Relaxed structures from a DFT study of SiH3SiH2SiH2 adsorbed on Si-terminated CoSi2(111) precovered with 3.4 acac per nm²

They can include metastable forms and reference structures, such as a clean host or a free molecule. Learned potentials proposed many of the starting structures, and made any amorphous part.

A slab (C25Co48H42O10Si99), relaxed in rev-vdW-DF2 with the first 72 atoms held:
224
Lattice="13.1029 0 0 -6.5515 11.3475 0 0 0 30" pbc="T T F"
Si 4.368 0 6
Si 10.919 0 6
Si 1.092 1.891 6
Si 7.643 1.891 6
Si -2.184 3.783 6
Si 4.368 3.783 6
Si 1.092 5.674 6
Si 7.643 5.674 6
Si -2.184 7.565 6
Si 4.368 7.565 6
Si -5.46 9.456 6
Si 1.092 9.456 6
Co 2.184 0 6.772
Co 8.735 0 6.772
Co -1.092 1.891 6.772
Co 5.46 1.891 6.772
Co 2.184 3.783 6.772
Co 8.735 3.783 6.772
Co -1.092 5.674 6.772
Co 5.459 5.674 6.772
Co -4.368 7.565 6.772
Co 2.184 7.565 6.772
Co -1.092 9.456 6.772
Co 5.459 9.456 6.772
Si 0 0 7.544
Si 6.551 0 7.544
Si 3.276 1.891 7.544
Si 9.827 1.891 7.544
Si 0 3.783 7.544
Si 6.551 3.783 7.544
Si -3.276 5.674 7.544
Si 3.276 5.674 7.544
Si 0 7.565 7.544
Si 6.551 7.565 7.544
Si -3.276 9.456 7.544
Si 3.276 9.456 7.544
Si 2.184 0 9.088
Si 8.735 0 9.088
Si -1.092 1.891 9.088
Si 5.46 1.891 9.088
Si 2.184 3.783 9.088
Si 8.735 3.783 9.088
Si -1.092 5.674 9.088
Si 5.459 5.674 9.088
Si -4.368 7.565 9.088
Si 2.184 7.565 9.088
Si -1.092 9.456 9.088
Si 5.459 9.456 9.088
Co 0 0 9.861
Co 6.551 0 9.861
Co 3.276 1.891 9.861
Co 9.827 1.891 9.861
Co 0 3.783 9.861
Co 6.551 3.783 9.861
Co -3.276 5.674 9.861
Co 3.276 5.674 9.861
Co 0 7.565 9.861
Co 6.551 7.565 9.861
Co -3.276 9.456 9.861
Co 3.276 9.456 9.861
Si 4.368 0 10.633
Si 10.919 0 10.633
Si 1.092 1.891 10.633
Si 7.643 1.891 10.633
Si -2.184 3.783 10.633
Si 4.368 3.783 10.633
Si 1.092 5.674 10.633
Si 7.643 5.674 10.633
Si -2.184 7.565 10.633
Si 4.368 7.565 10.633
Si -5.46 9.456 10.633
Si 1.092 9.456 10.633
Si 13.085 0.002 12.135
Si 3.251 1.878 12.133
Si 9.804 1.888 12.139
Si -0.019 3.785 12.143
Si 6.531 3.765 12.124
Si 3.229 5.676 12.137
Si 9.812 5.669 12.13
Si -0.014 7.569 12.148
Si 6.539 7.574 12.121
Si -3.287 9.456 12.136
Si -0.017 11.338 12.143
Si 3.237 9.465 12.151
Co 10.888 0.005 13.013
Co 1.058 1.886 13.025
Co 7.616 1.888 13.038
Co 4.321 3.769 12.989
Co 10.889 3.778 13.028
Co 7.603 5.668 12.988
Co -2.211 7.564 13.034
Co 4.323 7.58 12.953
Co 7.61 9.46 13.01
Co -2.205 11.341 13.033
Co 1.06 5.684 13.051
Co 1.063 9.454 13.06
Si 5.422 5.683 13.438
Si 2.181 0 13.535
Si 5.445 1.89 13.533
Si 2.165 3.784 13.535
Si 8.724 3.786 13.529
Si -1.105 5.67 13.547
Si 8.716 7.565 13.502
Si 5.449 9.454 13.527
Si 12.006 1.891 13.553
Si 2.186 7.57 13.61
Si -1.102 9.457 13.573
Si 2.176 11.345 13.57
Si 5.186 3.81 15.197
Si 8.454 5.67 15.199
Si 5.106 7.546 15.206
Si -4.646 9.459 15.24
Si 5.179 11.338 15.227
Si 5.199 0.028 15.281
Si 1.926 1.885 15.266
Si 8.47 1.901 15.259
Si -1.362 3.748 15.255
Si 1.904 5.665 15.304
Si -1.359 7.55 15.268
Si 1.876 9.457 15.314
Co 6.288 5.696 15.472
Co 6.307 1.944 15.645
Co 3.031 3.787 15.62
Co -3.542 7.559 15.597
Co -3.513 11.343 15.637
Co 9.571 0.004 15.7
Co -0.249 1.854 15.684
Co 9.569 3.788 15.651
Co -0.272 5.638 15.662
Co 6.277 9.426 15.655
Co -0.283 9.468 15.709
Co 2.963 7.564 15.793
Si 7.372 3.857 16.523
Si -2.511 5.696 16.528
Si 7.369 7.521 16.474
Si 4.09 9.451 16.51
Si 7.375 0.11 16.575
Si 10.611 1.908 16.6
Si 4.146 1.997 16.565
Si 0.894 3.725 16.575
Si 4.174 5.64 16.582
Si 0.763 7.481 16.64
Si -2.478 9.359 16.579
Si -5.662 11.289 16.554
H 4.023 0.008 17.732
H -1.19 4.101 17.786
H 11.902 0.152 17.855
H 0.076 9.549 17.948
O 7.303 7.095 18.13
O 7.2 4.378 18.17
O 7.573 0.376 18.349
O -2.741 5.875 18.305
O -5.406 11.069 18.327
O 10.4 1.984 18.422
O 4.187 2.266 18.357
O 1.1 3.555 18.365
O -2.442 9.105 18.391
O 0.67 7.273 18.457
C 4.215 0.015 18.812
C 12.149 0.528 18.848
C -0.982 4.464 18.79
Si 4.087 6.144 18.903
C 0.616 9.529 18.908
H 4.492 7.593 19.04
C 0.265 4.069 19.246
C -1.906 5.41 19.209
H 2.618 6.137 19.162
C 1.171 10.746 19.227
C 0.329 0.179 19.253
C 4.23 1.315 19.274
C 11.256 1.493 19.3
C 0.849 8.234 19.342
C -2.282 10.072 19.287
C 7.615 4.498 19.397
C 7.574 6.998 19.392
H 8.719 2.715 19.566
H -4.699 8.927 19.595
H 7.035 2.563 20.034
C 7.729 5.751 20.01
C 7.909 3.228 20.109
C 7.685 8.287 20.128
H 6.712 8.81 20.086
H 3.109 10.902 20.073
C 2.058 11.043 20.388
C 0.939 0.325 20.608
C 0.802 4.186 20.628
H 1.692 4.831 20.624
C -2.029 6.013 20.572
H -2.826 6.763 20.564
H 8.489 0.74 20.696
H 1.51 1.266 20.661
C 4.257 1.772 20.692
C 11.172 2.032 20.696
H 10.671 3.005 20.698
C 1.324 7.847 20.706
H -1.53 8.684 20.721
C -2.058 9.643 20.702
H 3.619 2.659 20.812
H 2.414 8.006 20.78
H -4.888 10.862 20.767
H -1.086 6.494 20.869
H 1.138 6.787 20.901
H 5.274 2.076 20.988
H 1.149 3.201 20.977
H -0.935 2.144 21.14
Si 4.653 5.394 21.108
H 7.971 5.756 21.073
H 8.18 3.383 21.163
H 7.977 8.153 21.178
H -3.017 9.506 21.231
H -1.469 10.391 21.248
H 1.865 10.384 21.242
H 10.606 1.343 21.345
H 0.063 4.566 21.341
H -2.26 5.25 21.333
H 0.193 0.306 21.411
H 3.923 0.983 21.377
H 5.719 4.394 21.416
H 0.84 8.456 21.483
H 3.431 4.794 21.754
H 4.795 8.559 21.816
Si 5.058 7.254 22.509
H 6.466 7.316 23.021
H 4.165 7.227 23.713

A slab (C25Co48H42O10Si99), relaxed in rev-vdW-DF2 with the first 72 atoms held:
224
Lattice="13.1029 0 0 -6.5515 11.3475 0 0 0 30" pbc="T T F"
Si 4.368 0 6
Si 10.919 0 6
Si 1.092 1.891 6
Si 7.643 1.891 6
Si -2.184 3.783 6
Si 4.368 3.783 6
Si 1.092 5.674 6
Si 7.643 5.674 6
Si -2.184 7.565 6
Si 4.368 7.565 6
Si -5.46 9.456 6
Si 1.092 9.456 6
Co 2.184 0 6.772
Co 8.735 0 6.772
Co -1.092 1.891 6.772
Co 5.46 1.891 6.772
Co 2.184 3.783 6.772
Co 8.735 3.783 6.772
Co -1.092 5.674 6.772
Co 5.459 5.674 6.772
Co -4.368 7.565 6.772
Co 2.184 7.565 6.772
Co -1.092 9.456 6.772
Co 5.459 9.456 6.772
Si 0 0 7.544
Si 6.551 0 7.544
Si 3.276 1.891 7.544
Si 9.827 1.891 7.544
Si 0 3.783 7.544
Si 6.551 3.783 7.544
Si -3.276 5.674 7.544
Si 3.276 5.674 7.544
Si 0 7.565 7.544
Si 6.551 7.565 7.544
Si -3.276 9.456 7.544
Si 3.276 9.456 7.544
Si 2.184 0 9.088
Si 8.735 0 9.088
Si -1.092 1.891 9.088
Si 5.46 1.891 9.088
Si 2.184 3.783 9.088
Si 8.735 3.783 9.088
Si -1.092 5.674 9.088
Si 5.459 5.674 9.088
Si -4.368 7.565 9.088
Si 2.184 7.565 9.088
Si -1.092 9.456 9.088
Si 5.459 9.456 9.088
Co 0 0 9.861
Co 6.551 0 9.861
Co 3.276 1.891 9.861
Co 9.827 1.891 9.861
Co 0 3.783 9.861
Co 6.551 3.783 9.861
Co -3.276 5.674 9.861
Co 3.276 5.674 9.861
Co 0 7.565 9.861
Co 6.551 7.565 9.861
Co -3.276 9.456 9.861
Co 3.276 9.456 9.861
Si 4.368 0 10.633
Si 10.919 0 10.633
Si 1.092 1.891 10.633
Si 7.643 1.891 10.633
Si -2.184 3.783 10.633
Si 4.368 3.783 10.633
Si 1.092 5.674 10.633
Si 7.643 5.674 10.633
Si -2.184 7.565 10.633
Si 4.368 7.565 10.633
Si -5.46 9.456 10.633
Si 1.092 9.456 10.633
Si 6.526 0.008 12.139
Si 3.261 1.882 12.133
Si 9.82 1.892 12.139
Si -0.03 3.771 12.141
Si 6.534 3.776 12.134
Si 3.257 5.659 12.127
Si 9.812 5.671 12.139
Si -0.028 7.561 12.139
Si 6.532 7.571 12.129
Si -3.286 9.459 12.146
Si 3.265 9.461 12.126
Si 6.523 11.339 12.138
Co 4.348 0.01 13.045
Co 1.055 1.878 13.016
Co 7.622 1.897 13.019
Co 4.338 3.762 13.022
Co 10.889 3.779 13.041
Co 1.052 5.661 13.002
Co 7.615 5.678 13.014
Co -2.208 7.569 13.031
Co 4.331 7.571 12.995
Co 1.057 9.462 12.993
Co 7.615 9.453 13.019
Co 4.342 11.343 13.036
Si 8.724 0.004 13.513
Si 2.167 3.775 13.513
Si 8.724 3.788 13.547
Si 5.434 5.674 13.482
Si 2.164 7.556 13.478
Si 8.724 7.567 13.538
Si -4.38 11.343 13.529
Si 5.471 1.898 13.578
Si 12.004 1.891 13.569
Si -1.096 5.672 13.562
Si -1.091 9.466 13.559
Si 5.451 9.451 13.557
Si 1.88 1.878 15.242
Si 8.463 5.681 15.234
Si 5.178 7.567 15.24
Si -4.68 9.449 15.249
Si 1.918 9.421 15.194
Si 5.201 0.033 15.273
Si 8.459 1.867 15.254
Si -1.372 3.773 15.275
Si 5.189 3.799 15.263
Si 1.902 5.647 15.257
Si -1.368 7.558 15.251
Si 5.199 11.341 15.258
Co 6.299 5.701 15.525
Co 3.022 7.534 15.541
Co 3.013 3.758 15.596
Co -3.529 11.338 15.634
Co 3.036 11.306 15.599
Co -0.27 1.88 15.709
Co 6.304 1.915 15.747
Co 9.553 3.776 15.677
Co -0.266 5.664 15.694
Co -3.538 7.578 15.673
Co -0.252 9.474 15.694
Co 6.265 9.453 15.7
Si 4.017 1.926 16.546
Si 7.382 3.868 16.55
Si 4.126 5.643 16.541
Si 0.841 7.559 16.467
Si -2.469 9.468 16.465
Si 10.587 1.871 16.562
Si 0.9 3.742 16.599
Si -2.509 5.693 16.566
Si 7.362 7.537 16.551
Si 4.045 9.395 16.6
Si -5.652 11.304 16.604
Si 0.944 11.297 16.568
H 11.938 0.193 17.789
H 6.158 1.62 17.81
H -1.198 4.074 17.822
O 1.312 7.644 18.129
O 7.081 4.601 18.163
O 3.779 1.821 18.296
O 7.356 7.582 18.274
O 3.692 9.234 18.298
O 10.275 1.86 18.353
O 1.128 3.627 18.399
O -2.77 5.849 18.359
O -5.396 11.17 18.408
O 1.279 11.262 18.35
C 12.105 0.541 18.806
C 5.931 1.129 18.798
C -0.993 4.447 18.823
Si 4.091 5.717 18.899
H -0.742 9.433 18.969
C 4.604 1.141 19.095
H -1.032 7.712 19.153
C 1.024 8.296 19.221
C 0.268 0.247 19.284
C 7.02 0.399 19.265
C 11.111 1.391 19.257
C 0.275 4.109 19.279
C 7.667 4.722 19.32
C -1.933 5.368 19.262
H 4.902 6.897 19.347
H 9.326 3.46 19.376
H 2.7 6.025 19.358
C 7.677 7.235 19.488
C -0.411 8.533 19.529
C 3.375 9.056 19.548
H 7.805 2.626 19.653
H -3.274 10.954 19.667
C 8.353 3.547 19.886
H -4.046 8.787 19.907
C 7.736 5.945 19.999
C 2.089 8.737 20.005
H 5.428 9.194 20.094
C 3.968 0.315 20.152
C 8.122 8.382 20.338
H 7.389 9.194 20.288
H -2.659 6.832 20.645
H -0.59 8.696 20.602
C 4.448 9.324 20.563
C 7.394 0.222 20.701
C 0.724 0.419 20.699
C 10.893 1.85 20.663
H 11.025 2.94 20.733
H 5.889 3.475 20.709
Si 4.601 4.224 20.651
C 0.786 4.298 20.669
C -2.081 5.901 20.655
H -1.839 11.114 20.74
H 8.476 0.075 20.799
H 3.387 0.958 20.827
H 1.658 3.655 20.831
H 1.132 5.338 20.811
H 0.988 1.472 20.894
H 3.554 3.183 20.892
H 4.382 10.363 20.928
H -4.942 11.16 20.892
H 9.861 1.632 20.973
H 8.512 3.642 20.968
H 8.076 5.878 21.033
H -1.103 6.086 21.119
H 1.905 8.908 21.068
H 0.36 10.676 21.131
H 7.066 1.09 21.29
H -2.615 5.176 21.293
H -0.057 0.123 21.41
H 11.575 1.367 21.366
H 0.015 4.083 21.422
H 8.285 8.096 21.385
H 4.355 8.648 21.425
Si 4.544 5.586 22.567
H 3.257 6.355 22.64
H 5.649 6.598 22.558
H 4.662 4.825 23.856

A slab (C25Co48H42O10Si99), relaxed in rev-vdW-DF2 with the first 72 atoms held:
224
Lattice="13.1029 0 0 -6.5515 11.3475 0 0 0 30" pbc="T T F"
Si 4.368 0 6
Si 10.919 0 6
Si 1.092 1.891 6
Si 7.643 1.891 6
Si -2.184 3.783 6
Si 4.368 3.783 6
Si 1.092 5.674 6
Si 7.643 5.674 6
Si -2.184 7.565 6
Si 4.368 7.565 6
Si -5.46 9.456 6
Si 1.092 9.456 6
Co 2.184 0 6.772
Co 8.735 0 6.772
Co -1.092 1.891 6.772
Co 5.46 1.891 6.772
Co 2.184 3.783 6.772
Co 8.735 3.783 6.772
Co -1.092 5.674 6.772
Co 5.459 5.674 6.772
Co -4.368 7.565 6.772
Co 2.184 7.565 6.772
Co -1.092 9.456 6.772
Co 5.459 9.456 6.772
Si 0 0 7.544
Si 6.551 0 7.544
Si 3.276 1.891 7.544
Si 9.827 1.891 7.544
Si 0 3.783 7.544
Si 6.551 3.783 7.544
Si -3.276 5.674 7.544
Si 3.276 5.674 7.544
Si 0 7.565 7.544
Si 6.551 7.565 7.544
Si -3.276 9.456 7.544
Si 3.276 9.456 7.544
Si 2.184 0 9.088
Si 8.735 0 9.088
Si -1.092 1.891 9.088
Si 5.46 1.891 9.088
Si 2.184 3.783 9.088
Si 8.735 3.783 9.088
Si -1.092 5.674 9.088
Si 5.459 5.674 9.088
Si -4.368 7.565 9.088
Si 2.184 7.565 9.088
Si -1.092 9.456 9.088
Si 5.459 9.456 9.088
Co 0 0 9.861
Co 6.551 0 9.861
Co 3.276 1.891 9.861
Co 9.827 1.891 9.861
Co 0 3.783 9.861
Co 6.551 3.783 9.861
Co -3.276 5.674 9.861
Co 3.276 5.674 9.861
Co 0 7.565 9.861
Co 6.551 7.565 9.861
Co -3.276 9.456 9.861
Co 3.276 9.456 9.861
Si 4.368 0 10.633
Si 10.919 0 10.633
Si 1.092 1.891 10.633
Si 7.643 1.891 10.633
Si -2.184 3.783 10.633
Si 4.368 3.783 10.633
Si 1.092 5.674 10.633
Si 7.643 5.674 10.633
Si -2.184 7.565 10.633
Si 4.368 7.565 10.633
Si -5.46 9.456 10.633
Si 1.092 9.456 10.633
Si 6.532 0.007 12.136
Si 3.256 1.885 12.131
Si 9.817 1.889 12.142
Si -0.027 3.773 12.141
Si 6.534 3.777 12.131
Si 3.255 5.666 12.128
Si 9.811 5.668 12.135
Si -0.023 7.56 12.138
Si 6.531 7.573 12.13
Si -3.289 9.454 12.143
Si 3.264 9.463 12.13
Si 6.522 11.34 12.14
Co 4.347 0.008 13.026
Co 1.057 1.881 13.021
Co 7.618 1.897 13.028
Co 4.333 3.768 13.013
Co 10.891 3.779 13.041
Co 1.056 5.665 13.012
Co 7.614 5.676 13.011
Co -2.21 7.561 13.022
Co 4.334 7.577 13
Co 1.061 9.462 13.002
Co 7.615 9.453 13.02
Co 4.341 11.343 13.045
Si 8.724 0.006 13.528
Si 2.169 3.779 13.522
Si 8.726 3.788 13.541
Si 5.432 5.677 13.478
Si 2.17 7.561 13.495
Si 8.723 7.564 13.535
Si -1.095 9.458 13.537
Si -4.378 11.344 13.524
Si 5.463 1.903 13.563
Si 12.005 1.889 13.569
Si -1.094 5.669 13.561
Si 5.454 9.454 13.57
Si 5.215 0.028 15.22
Si 1.9 1.881 15.245
Si 5.197 3.798 15.248
Si 8.464 5.674 15.23
Si -1.363 7.55 15.237
Si 5.185 7.561 15.248
Si -4.672 9.45 15.241
Si 1.924 9.436 15.212
Si 8.458 1.88 15.264
Si -1.36 3.773 15.273
Si 1.921 5.657 15.268
Si 5.192 11.337 15.277
Co 6.303 5.692 15.515
Co 3.029 3.763 15.609
Co 3.034 7.547 15.562
Co -3.509 11.338 15.623
Co 3.027 11.329 15.626
Co -0.256 1.877 15.694
Co 6.3 1.914 15.724
Co 9.565 3.78 15.663
Co -0.252 5.667 15.694
Co -3.533 7.574 15.666
Co 6.272 9.447 15.718
Co -0.253 9.466 15.66
Si -2.455 9.463 16.442
Si 7.38 3.843 16.545
Si 7.377 7.528 16.546
Si 0.844 7.569 16.472
Si 4.042 1.911 16.559
Si 10.597 1.891 16.573
Si 0.907 3.742 16.587
Si 4.149 5.635 16.567
Si -2.504 5.694 16.567
Si 4.046 9.417 16.625
Si -5.633 11.303 16.581
Si 0.914 11.313 16.578
H 5.414 0.325 17.698
H 12.021 0.31 17.794
H -1.173 4.096 17.802
O 7.192 4.61 18.128
O 1.363 7.736 18.117
O 7.39 7.408 18.263
O 3.692 9.405 18.333
O 3.687 1.878 18.36
O 10.34 1.927 18.374
O 1.134 3.623 18.378
O -2.781 5.816 18.357
O -5.341 11.163 18.361
O 1.115 11.208 18.382
C 5.487 0.494 18.768
C 12.212 0.652 18.808
C -0.981 4.445 18.814
Si 4.126 5.924 18.936
H -0.855 9.202 19.005
H 4.839 7.224 19.139
C 4.434 1.268 19.244
C 1.052 8.312 19.241
C 6.745 0.194 19.262
C 0.368 0.287 19.26
C 11.217 1.497 19.267
C 0.284 4.097 19.265
C 7.635 4.63 19.349
C -1.947 5.332 19.263
H 2.707 6.168 19.344
H -0.895 7.467 19.264
H 8.832 2.9 19.38
C 7.773 7.127 19.47
C -0.388 8.382 19.591
C 3.357 9.215 19.577
H -3.971 8.736 19.715
H 7.139 2.636 19.782
C 7.983 3.322 19.945
C 7.792 5.844 20.025
C 2.091 8.81 20.024
C 8.258 8.31 20.245
H 7.489 9.095 20.238
H 5.366 9.182 20.285
C 0.819 4.274 20.646
C 4.39 9.575 20.601
C 7.171 0.223 20.696
C 0.881 0.389 20.659
C 4.097 1.464 20.682
C 10.997 1.946 20.675
H 10.832 3.03 20.712
C -2.123 5.817 20.67
H -2.617 6.795 20.682
H -0.562 8.565 20.661
H 4.491 10.667 20.672
H -4.694 11.248 20.728
H 8.264 0.269 20.762
H 3.154 2.007 20.779
H 1.729 3.676 20.765
H 1.118 5.325 20.811
H 0.997 1.442 20.958
H 8.222 3.383 21.015
Si 4.709 4.939 21.018
H 10.092 1.466 21.086
H 8.097 5.779 21.069
H 1.895 8.959 21.088
H 4.033 0.496 21.202
H 6.733 1.072 21.235
H 4.875 2.056 21.187
H 5.805 3.936 21.17
H -2.754 5.118 21.245
H -1.159 5.892 21.188
H 0.285 10.655 21.21
H 11.841 1.683 21.322
H -4.582 8.064 21.282
H 0.084 3.999 21.416
H -6.361 11.264 21.376
H 3.531 4.242 21.637
H 4.132 9.172 21.587
H 6.212 7.525 22.365
Si 5.154 6.522 22.697
H 3.916 7.291 23.05
H 5.596 5.829 23.953

A slab (C25Co48H35O10Si96), relaxed in rev-vdW-DF2 with the first 72 atoms held:
214
Lattice="13.1029 0 0 -6.5515 11.3475 0 0 0 30" pbc="T T F"
Si 4.368 0 6
Si 10.919 0 6
Si 1.092 1.891 6
Si 7.643 1.891 6
Si -2.184 3.783 6
Si 4.368 3.783 6
Si 1.092 5.674 6
Si 7.643 5.674 6
Si -2.184 7.565 6
Si 4.368 7.565 6
Si -5.46 9.456 6
Si 1.092 9.456 6
Co 2.184 0 6.772
Co 8.735 0 6.772
Co -1.092 1.891 6.772
Co 5.46 1.891 6.772
Co 2.184 3.783 6.772
Co 8.735 3.783 6.772
Co -1.092 5.674 6.772
Co 5.459 5.674 6.772
Co -4.368 7.565 6.772
Co 2.184 7.565 6.772
Co -1.092 9.456 6.772
Co 5.459 9.456 6.772
Si 0 0 7.544
Si 6.551 0 7.544
Si 3.276 1.891 7.544
Si 9.827 1.891 7.544
Si 0 3.783 7.544
Si 6.551 3.783 7.544
Si -3.276 5.674 7.544
Si 3.276 5.674 7.544
Si 0 7.565 7.544
Si 6.551 7.565 7.544
Si -3.276 9.456 7.544
Si 3.276 9.456 7.544
Si 2.184 0 9.088
Si 8.735 0 9.088
Si -1.092 1.891 9.088
Si 5.46 1.891 9.088
Si 2.184 3.783 9.088
Si 8.735 3.783 9.088
Si -1.092 5.674 9.088
Si 5.459 5.674 9.088
Si -4.368 7.565 9.088
Si 2.184 7.565 9.088
Si -1.092 9.456 9.088
Si 5.459 9.456 9.088
Co 0 0 9.861
Co 6.551 0 9.861
Co 3.276 1.891 9.861
Co 9.827 1.891 9.861
Co 0 3.783 9.861
Co 6.551 3.783 9.861
Co -3.276 5.674 9.861
Co 3.276 5.674 9.861
Co 0 7.565 9.861
Co 6.551 7.565 9.861
Co -3.276 9.456 9.861
Co 3.276 9.456 9.861
Si 4.368 0 10.633
Si 10.919 0 10.633
Si 1.092 1.891 10.633
Si 7.643 1.891 10.633
Si -2.184 3.783 10.633
Si 4.368 3.783 10.633
Si 1.092 5.674 10.633
Si 7.643 5.674 10.633
Si -2.184 7.565 10.633
Si 4.368 7.565 10.633
Si -5.46 9.456 10.633
Si 1.092 9.456 10.633
Si 13.08 0.006 12.139
Si 3.247 1.879 12.138
Si 9.803 1.882 12.137
Si -0.023 3.792 12.145
Si 6.523 3.771 12.13
Si 3.234 5.685 12.15
Si 9.811 5.672 12.129
Si 6.552 7.578 12.121
Si -3.289 9.459 12.137
Si -0.016 11.322 12.147
Si -0.011 7.568 12.15
Si 3.239 9.46 12.155
Co 4.353 7.582 12.902
Co 10.88 0 13.018
Co 1.052 1.889 13.027
Co 7.604 1.877 13.024
Co 4.316 3.778 12.99
Co 10.881 3.778 13.02
Co 7.597 5.672 12.978
Co -2.219 7.566 13.029
Co 7.608 9.472 13.006
Co -2.213 11.337 13.032
Co 1.064 5.699 13.061
Co 1.073 9.431 13.082
Si 5.439 1.89 13.529
Si 2.155 3.786 13.534
Si 8.707 3.785 13.501
Si -1.112 5.673 13.544
Si 5.427 5.691 13.48
Si 8.709 7.571 13.497
Si 5.45 9.453 13.54
Si 2.176 0.004 13.555
Si 11.997 1.889 13.557
Si -1.101 9.451 13.576
Si 2.166 11.339 13.574
Si 2.242 7.569 13.661
Si 5.157 3.785 15.199
Si 8.395 5.681 15.197
Si 5.037 7.57 15.172
Si 5.148 11.331 15.24
Si 5.159 0.009 15.27
Si 1.878 1.878 15.274
Si 8.434 1.905 15.253
Si -1.397 3.749 15.251
Si 1.857 5.673 15.296
Si -1.401 7.55 15.28
Si 1.852 9.445 15.345
Si -4.694 9.461 15.254
Co 6.279 1.921 15.648
Co 2.997 3.785 15.627
Co 9.532 3.804 15.594
Co 6.215 5.696 15.586
Co -3.58 7.569 15.587
Co 9.536 0.004 15.7
Co -0.292 1.855 15.704
Co -0.316 5.633 15.664
Co 6.237 9.424 15.707
Co -0.311 9.456 15.722
Co -3.558 11.343 15.687
Co 2.918 7.554 15.928
Si 4.102 1.958 16.539
Si 7.364 3.854 16.538
Si -2.563 5.691 16.52
Si 4.081 5.657 16.515
Si 7.355 7.521 16.513
Si 7.343 0.078 16.581
Si 10.545 1.935 16.557
Si 0.847 3.733 16.562
Si -2.517 9.391 16.578
Si 4.043 9.451 16.561
Si -5.705 11.293 16.622
Si 0.704 7.456 16.651
H 11.774 0.258 17.794
H 4.821 0.018 17.863
H -1.227 4.042 17.861
O 7.535 4.082 18.25
O 7.473 7.092 18.197
H -0.051 9.466 18.151
O 4.116 2.268 18.306
O -2.788 5.853 18.301
O 7.536 0.337 18.371
O 10.248 2.07 18.353
O 1.119 3.644 18.35
O 0.736 7.227 18.442
O -2.543 9.152 18.375
O -5.575 11.089 18.459
C 11.946 0.576 18.82
C -0.969 4.52 18.804
C 4.384 0.04 18.86
H 5.392 8.615 18.957
C 0.674 9.467 18.976
C 4.051 1.334 19.237
C 0.325 4.244 19.213
C -1.911 5.469 19.193
C 6.623 6.888 19.18
C 1.184 8.21 19.225
C 0.079 0.176 19.313
C 11.046 1.543 19.253
C -2.533 10.111 19.279
C 1.166 10.739 19.264
C 6.889 4.361 19.355
H 3.074 7.313 19.471
C 6.394 5.621 19.726
C 5.989 8.113 19.747
H 6.436 2.312 19.781
H 6.775 8.83 20.033
C 2.329 7.833 20.102
C 6.801 3.209 20.306
H 3.024 10.985 20.262
H 2.02 4.795 20.377
C 3.534 1.844 20.539
H 2.451 2.014 20.453
C 0.956 4.565 20.528
C -2.01 6.162 20.511
H -1.316 7.022 20.519
C 1.947 11.128 20.471
C 10.937 2.111 20.637
H 5.798 5.621 20.643
H -3.03 6.552 20.631
H 5.347 7.897 20.61
H 2.798 8.7 20.579
H -3.788 9.023 20.628
H 8.346 0.846 20.682
H 3.987 2.827 20.735
H 10.079 2.794 20.68
H 7.819 2.969 20.659
C -2.894 9.666 20.655
C 0.466 0.198 20.759
H -1.266 2.692 20.888
H 2.013 7.127 20.885
H -5.117 11.058 20.901
H 0.458 5.404 21.025
H 0.537 1.232 21.134
H -2.066 9.057 21.056
H 6.177 3.431 21.181
H 0.896 3.693 21.206
H -3.05 10.506 21.339
H 1.674 10.527 21.348
H 3.738 1.174 21.382
H 10.825 1.323 21.395
H -1.759 5.501 21.351
H 6.258 11.035 21.372
